Computed values

- Na2PtBr5 (sodium platinum bromide) [Cmcm]: r2SCAN+rVV10 ε2^inter(3 eV) 2.6, ε2^inter(5 eV) 1.7